{"compound": "monoclinic Ga2Al5N7", "space_group": "C2/m", "method": "PET-MAD-S 1.6+D3(BJ) (machine-learned potential)", "atomic volume [Å³/atom]": 8.5}
{"compound": "tetragonal MgScHfFe", "space_group": "P4mm", "method": "PET-OMat-S (machine-learned potential)", "atomic volume [Å³/atom]": 19.4}
{"compound": "rhombohedral Pt2PdSi4", "space_group": "R-3m", "method": "MACE-MPA-0 (machine-learned potential)", "formation energy per atom [eV/atom]": -0.49}
{"compound": "Sr2Pt4NiGe3", "space_group": "P-4m2", "method": "LAK", "formation energy per atom [eV/atom]": -0.74}
{"compound": "tetragonal Na3CrO4", "space_group": "I-42m", "method": "GAM", "remark": "doubtful: it includes the strain energy of another functional's geometry", "formation energy per atom [eV/atom]": -1.56}
{"compound": "tetragonal Fe4Co3Pd", "space_group": "I4/mmm", "system": "Co-site Ni (next to 4 Co and 8 Fe), on 1 of 12 sublattice sites", "method": "DFT-PBEsol", "length of lattice vector a [Å]": 3.801, "cell parameter along the c axis [Å]": 12.82, "average distance from the impurity site to the 12 nearest atoms [Å]": 2.509, "volume change per atom [%]": -0.103}
{"compound": "stannite Cu2CdSiTe4", "space_group": "I-42m", "system": "Bi substituting for Te, 1 in 16", "method": "DFT-PBEsol", "energy of substitution [eV]": 1.17}
{"compound": "tetragonal ScZr2Zn3", "space_group": "P4/mmm", "method": "DFT (r2SCAN)", "DOS within ~0.4 eV of EF [states/eV per atom]": 0.672}